## amorphous In-Ga-Zn-O (In:Ga:Zn = 3:1:2), O atom (bonded to 4 In; 2.85 Å from the defect) at an O vacancy holding one H (charge +1; as H on metal; the missing O was bonded to 2 In, 1 Ga and 1 Zn; nearest metals Zn at 2.0 Å, In at 2.1 Å, Ga at 2.3 Å, In at 2.5 Å and Zn at 3.2 Å)
r²SCAN results
remark: such values missed their lab check; a learned potential made the glass; the sign means little, as η is near 1
quadrupole coupling C_Q of ¹⁷O: 2.68 MHz
field-gradient asymmetry η: 0.92

## SiClI* dissociation to SiI* + Cl* on the NiSi(111) surface exposing both Ni and Si
harmonic transition-state theory on RPBE//rev-vdW-DF2 results
remark: the surface itself rearranges; a bond is so stretched that an adsorbate may be little more than its pieces; no saddle, as the path falls straight to the products; further bonds break past the saddle
log10 of the forward rate constant in s⁻¹ (200 °C): 9.6
log10 of the forward rate constant in s⁻¹ (300 °C): 10.0
log10 of the forward rate constant in s⁻¹ (400 °C): 10.4

## Rh(CH2CHCH2)2* + H* → Rh(CH2CHCH2)* + CH3CHCH2* on Rh(211)
optB88-vdW//rev-vdW-DF2 results
remark: the same calculation in rev-vdW-DF2 missed its lab check; the saddle is only one stage's, and another may be higher; DFT didn't follow the whole path; an earlier saddle may be higher
activation barrier from the separately adsorbed reactants: 0.88 eV

## Al in Fm-3m, Si on Al's site at the 1/2⟨110⟩ 60° dislocation, Burgers vector 1/2⟨110⟩, line along ⟨110⟩, glide plane (111), one defect per 8.5 Å of line
GGA-PBEsol results
distance from Si to its nearest atom (at the core): 2.65 Å
Löwdin charge of Si (at the core): 0.02 e
distance of its best site from the core's centre: 2.8 Å
excess Voronoi volume of its best site in the clean core: -2.3 %

## conversion of surface-bound cyclo[CH(SiI)CHCHCHCH] to surface-bound cyclo[CH(Si)CHCHCHCH] and one iodine adatom on the scandium/silicon-terminated (010) face of ScSi (cell edges c < a < b)
harmonic transition-state theory on optB88-vdW//rev-vdW-DF2 results
remark: the same calculation in rev-vdW-DF2 missed its lab check on barriers; the program warned about an electronic state; the path may rise further; a lower path, on which other bonds change too, may exist; the barrier may be far too high, as the path may not begin at the reactant's lowest pose; only an estimate, as no saddle converged
log10 of the backward rate constant in s⁻¹ (300 °C, per site at unit coverages): -9.2

## a-SiO2 (4.1 OH/nm²), RuO4 adsorbed on a full inhibitor layer of butyl(dimethylamino)dimethylsilane (bound by SiMe2(nBu)(NMe2) + H* → SiC6H15* + C2H7N; 2.1 per nm²), less one molecule per cell,, cell footprint 1.45 nm²
transition-state theory on optB88-vdW//r²SCAN+rVV10 results
remark: not checked against measurements; one patch of a glass that a learned potential made; the slab has a lower form; with estimated vibrations
Arrhenius activation energy of molecular desorption (250 °C): 0.47 eV
log10 of the rate constant of molecular desorption in s⁻¹ (150 °C): 9.8
log10 of the rate constant of molecular desorption in s⁻¹ (250 °C): 10.9
log10 of the rate constant of molecular desorption in s⁻¹ (350 °C): 11.6

## bare copper(111), reaction Hf(NEtMe)4 → Hf(NEtMe)3* + NEtMe* (Hf(NEtMe)4 = tetrakis(ethylmethylamido)hafnium) at a full inhibitor layer of pyridine (bound by pyridine → C5H4N* + ½ H2; 4.7 per nm²), less one molecule per cell,, cell footprint 1.48 nm²
optB88-vdW//r²SCAN+rVV10 results
remark: not checked against measurements; from a constrained structure, not a true saddle
transition-state energy (relative to the separated reactants): 1.79 eV
activation barrier (from the adsorbed state): 3.10 eV
shift of the transition-state energy by the inhibitor (inhibited less uninhibited surface, each at its best site): 2.89 eV

## Si0.5Ge0.5(100)-(2×1):H with one H per dimer atom, O atom (in O2; bonded to O, and to Ge of the surface) of reacted O3 (split into O (on Si) and O2 (on Ge and Si)), adsorbed at a surface density of 0.82 × 10¹⁴ per cm²
HSE06 ΔSCF on r²SCAN+rVV10 geometries results
remark: one random arrangement of the alloy; other products may be lower; less sure, as electrons probably drifted into a level that the hole pulls down
core-level O 1s binding energy (from the vacuum level of the adsorbate-free surface, calibrated to one measured line): 536.74 eV

## 4-atom Cu cluster on the bare α-MoO3(010) surface, most stable isomer not lying flat on the surface
r²SCAN+rVV10 results
remark: may include a change of the surface itself
shortest Cu-Cu distance within the cluster: 2.32 Å
shortest distance to a surface O atom: 1.81 Å
net Bader charge on the cluster: 1.69 e
net Hirshfeld spin moment on the cluster: 0.0 μB
adhesion energy against the free cluster frozen in this shape (positive if bound): 6.54 eV

## gas-phase dissociative ionization e⁻ + GeMe2(OMe)2 → GeMe2(OMe)⁺ + OCH3 + 2 e⁻
r²SCAN-D4//ωB97X-D3(BJ) results
remark: not checked against measurements
thermochemical threshold energy at 0 K: 10.16 eV

## CH2(ads) on TiSi(210) (Si-term., b < c < a)
RPBE//rev-vdW-DF2 results
remark: the same calculation in rev-vdW-DF2 missed its lab check
formation energy (against CH4(g) and H2(g)): 1.15 eV

## bare monoclinic HfO2(-111), etch step *Hf + *OH + HBr(g) → *Hf-Br + H2O(g) (HBr turning OH into H2O; once the site has reacted with 1 HBr), 1.31 nm² cell
r²SCAN+rVV10 results
remark: other bonds change too
length of the new Hf-Br bond in the product: 2.70 Å

## bare C54-TiSi2(001), O atom (bonded to Ru, and to Si and Ti of the surface; one of 2 alike) of intact adsorbed RuO4, coverage 0.64 per nm²
r²SCAN ΔSCF on r²SCAN+rVV10 geometries results
remark: not checked against measurements; the thin slab distorts; the surface is metastable, as it has a lower form; partly dissociated, with a bond stretched by over 18%; at best metastable, as a reacted form is lower; a bond of the surface opens
core-level O 1s binding-energy shift (relative to O bonded to Ru in gaseous RuO4, after adding the adsorbate-free surface's work function): -5.28 eV
initial-state part of the O 1s shift (relative to O bonded to Ru in gaseous RuO4, after adding the adsorbate-free surface's work function): -2.79 eV
final-state (screening) part of the O 1s shift (relative to O bonded to Ru in gaseous RuO4, after adding the adsorbate-free surface's work function): -2.49 eV

## low-density a-InGaZnO4 (ρ = 4.75 g/cm³), In atom (bonded to 4 O and 1 H; to 5 O without the defect; 2.07 Å from the defect) at an O vacancy holding two H (charge 0; as two H on metals; the missing O was bonded to 2 In, 1 Ga and 1 Zn; nearest metals Zn at 2.0 Å, Ga at 2.4 Å, In at 2.5 Å, In at 2.5 Å and Ga at 3.3 Å)
LAK on r²SCAN geometries results
remark: such values missed their lab check, which had only other elements; a learned potential made the glass
quadrupole coupling C_Q of ¹¹⁵In: 308 MHz

## gaseous RuHI(CO)3
ωB97X-D3(BJ) results
dipole moment: 2.82 D

## second transition state in the aqueous cleavage of the Si-C bond of SiF3-CH2CH2SiH3 (a cluster model of SiC or SiCO) by water, 3 further explicit waters, in pure water, associative path; at this point: Si-C breaks and 3 H transfers
B3LYP-D4/C-PCM results
Si-C distance (bond to the leaving group): 2.057 Å
magnitude of the imaginary frequency: 1233 cm-1